Task: estimate the HSE06 result for a N-on-B antisite defect in zinc blende boron nitride (M_tot = 1 μ_B at q = +1, M_tot = 0 μ_B at q = 0) (remark: such barriers missed their lab check, and real ones can be far lower).
Answer: Marcus electron-capture barrier, q = +1 1.07 eV and hole capture barrier from Marcus theory (initial charge state 0) 0.87 eV

Task: estimate the PBEsol result for Cl diffusion along the Σ5 (001) twist grain boundary in fcc Ir (remark: the same calculation in r2SCAN missed its lab check).
Answer: E_seg relative to the most stable bulk Ir site (negative = bound) -1.93 eV

Q: What does r²SCAN+rVV10 give for the W/o-Hf₀.₅Zr₀.₅O₂/W stack in short circuit ((001)-oriented Pca2_1 film, (110)-oriented metal) (8 cation planes thick, ordered alloy, bcc W strained to fit the film, abrupt single-domain model, polarization counted from cubic fluorite, polarized from bottom to top, with one added H atom in the bottom electrode, one per 79 Å², neutral cell, planes counted from the interface that the polarization points away from) (remark: not checked against measurements)?
A: The shift of the local bands in cation layer 7 caused by the defect, measured from the Fermi energy is 0.00 eV and the shift of the local bands in cation layer 8 caused by the defect, measured from the Fermi energy is 0.00 eV.

Q: What does r²SCAN+rVV10 give for the Ti_3 cluster on the clean wurtzite ZnO(10-10) surface (most stable structure found, including reactions with the surface) (remark: this method missed its lab check; may include a change of the surface itself; an atom lies within the surface; it reacts with the surface, and a lower structure may well be missing)?
A: The energy per atom to break the cluster up completely into isolated adatoms on the surface is 0.05 eV and the energy per atom relative to the bulk metal is -2.39 eV.

Q: What does r²SCAN+rVV10 give for an F atom (bonded to B; accepting an H bond from O; one of 2 alike) of intact adsorbed BF3 on hydroxylated monoclinic HfO2(001), with 7.6 bridging OH per nm² (coverage 0.95 per nm²)?
A: The bonded F–B distance is 1.38 Å, the acceptor···H separation in the H bond accepted from O–H is 2.04 Å and the height along the surface normal, measured from the adsorbate-free slab's topmost heavy atom is 1.9 Å.

Task: estimate the HSE06 (partly with r²SCAN force constants) + T-matrix and Boltzmann transport result for a Hf atom occupying a Ga lattice site in zinc blende gallium monoarsenide (charge-neutral paramagnetic centers with 1 unpaired electron, N_def = 1×10^20 cm^-3) (remark: the same calculation in r2SCAN missed its lab check; leaves out scattering by the defect's spin or reorientation; from a small supercell, whose images affect the defect strongly; the force constants are rough).
Answer: lattice thermal conductivity suppression (1 − κL/κL,0) at 300 K 51 % and additional thermal resistivity at 300 K 23 m K/kW

Task: estimate the ωB97M-V/C-PCM//B3LYP-D4 result for hydrolysis of the In–P bond in the InP cluster model In(OH)₂(H₂O)-PH₂ by H2O in aqueous solution (hydrolysis in pure H₂O, 6 explicit waters in addition to the reactants) (remark: this method missed its lab check; the metal has fewer neighbors than in many solids, so may react far more easily than its film; the metal may hold too few waters; ωB97M-V's barriers on metals are below measured ones).
Answer: ΔG‡(25 °C, largest rise from reactants or any earlier minimum) 110.5 kJ mol⁻¹ and log10(k_Eyring/s⁻¹) per bond at 25 °C in pure water -6.6

Task: estimate the ωB97X-D3(BJ) result for the gas-phase protolysis Ta(CH3)3Cl2 + CH3SH → Ta(CH3S)(CH3)3Cl + HCl.
Answer: Ta–Cl bond distance (reacting bond, first reactant) 2.33 Å, Mayer bond order (MBO) of the reactive Ta–Cl bond in the first reactant 1.11, Hirshfeld charge of Ta in the first reactant 0.68 e, separation between the H and S atoms of the second reactant's reacting bond 1.34 Å and second-reactant Mayer bond order for the H–S bond that undergoes reaction 0.98

Q: What does LAK on r²SCAN geometries give for the nearest metal to an H on metal at an O vacancy holding one H (charge +1) in In-Ga-Zn oxide (amorphous, 1:1:2 metal atomic ratio) (remark: such values missed their lab check; a learned potential made the glass; some sites include a lasting rearrangement of the glass)?
A: The mean absolute ⁶⁷Zn NQCC (C_Q) across 12 sites where that atom is Zn is 23.3 MHz, the unsigned ⁶⁷Zn QCC (C_Q), min. over 12 Zn sites is 13.0 MHz, the largest absolute ⁶⁷Zn NQCC (C_Q) of 12 sites with Zn in that position is 40.2 MHz, the SD (1σ) of abs(C_Q) for ⁶⁷Zn over 12 Zn sites is 7.2 MHz, the mean absolute ⁷¹Ga quadrupolar coupling constant C_Q over 9 sites where that atom is Ga is 12.6 MHz and the smallest magnitude of the ⁷¹Ga quadrupole coupling constant C_Q over 9 sites where the metal is Ga is 6.3 MHz.

Task: estimate the harmonic transition-state theory on optB88-vdW//rev-vdW-DF2 result for the reaction Si2H6* → SiH3SiH2* + H* on Si-terminated MnP-type RhSi(011) (axes b < a < c) precovered with 4.4 CH2CHCH2 per nm² (1.58 nm² cell) (remark: the same calculation in rev-vdW-DF2 missed its lab check on clean surfaces' barriers; the layer rearranges into a higher form than its reference, and a lower one may exist; the barrier may be too high, as the path starts above the reactants' lowest state; the saddle is mainly another motion than the bond's breaking).
Answer: log₁₀(k_−1/s⁻¹), reverse step, per site with θ = 1 for each reacting adsorbate, T = 300 °C -2.6

Q: What does rev-vdW-DF2 give for the band of the in-plane vibration of H bonded to three Mo (mixed with the up-and-down vibration of H bonded to three Mo; 2 modes per cell) at the reacting site after the step NH2* → NH* + H* (earlier: NH2 is adsorbed alone) on bare (110)-oriented Mo (simulation cell of 1.1 nm²) (remark: not checked against measurements; the product may have lower forms)?
A: The integrated IR absorption intensity per cell, polarised along the surface normal is 0.2 km/mol.

Task: estimate the HSE06 on r²SCAN geometries result for an O atom (neighbours Zn at 2.01 Å (which has 3 O), Zn at 2.02 Å (4 O), In at 2.24 Å (5 O), In at 2.28 Å (6 O); 2.65 Å from the defect) at an O vacancy with one H 2.7 Å away (charge -1; as H on metal; the missing O was bonded to 3 In and 1 Zn; the metals nearest to the vacant site are In at 1.5 Å, In at 2.1 Å, Zn at 2.2 Å, In at 2.4 Å and In at 3.7 Å) in a-InZnO (In:Zn = 2:1) (remark: such values missed their lab check; a learned potential made the glass; it may ionize in a larger cell; metals trap two of the electrons, and in HSE06 such forms are almost never as stable as charge +1).
Answer: ¹⁷O C_Q -2.51 MHz and asymmetry ηQ of the quadrupole coupling tensor 0.74